| crystal | space group | system | functional | remark | result |
|---|---|---|---|---|---|
| ordered W0.75Mo0.25Se2 | Imm2 | vanadium substitutional on W (site 2 of 2), 1 of 6 replaced | rVV10 | doubtful: the moment doesn't fit the electron count, so bands are partly filled on this k-mesh | net μ_spin per cell 0.653 μB; maximum spin magnetic moment on a single atom 0.311 μB |
| ordered In0.5GaAl0.5O3 | Cm | neutral Ga vacancy (6-fold site), 30 atoms per supercell | DFT-PBEsol | - | net μ_spin per cell 3 μB; maximum spin magnetic moment on a single atom 0.534 μB |
| ordered MgIn0.5Ga1.5O4 | R-3m | neutral Mg vacancy, 28 atoms per supercell | DFT (LDA) | - | net μ_spin per cell 2 μB; maximum spin magnetic moment on a single atom 0.434 μB |
| Zn2GaAl3O8 | P1 | neutral Zn vacancy (site 1 of 2), 28-atom cell | DFT-PBEsol | - | net μ_spin per cell 2 μB; maximum spin magnetic moment on a single atom 0.406 μB |
| wurtzite MgTe | - | In substitutional on Mg, 1 of 18 replaced | DFT-PBE | doubtful | net μ_spin per cell 0.499 μB; maximum spin magnetic moment on a single atom 0.110 μB |
| In2Ga2SSe3 | P3m1 | Ge substituting for Ga (next to 1 Ga and 3 Se), 1 in 8 | DFT (LDA) | doubtful: the moment doesn't fit the electron count, so bands are partly filled on this k-mesh | net μ_spin per cell 0.549 μB; maximum spin magnetic moment on a single atom 0.104 μB |
| beta-Si3N4 | - | neutral N vacancy (site 2 of 2), 28 atoms per supercell | DFT-PBE | doubtful | net μ_spin per cell 0.499 μB; maximum spin magnetic moment on a single atom 0.074 μB |
| Hf2TiGeO8 | Cm | neutral Hf vacancy (site 1 of 2), 36 atoms per supercell | DFT-PBE | doubtful | net μ_spin per cell 2 μB |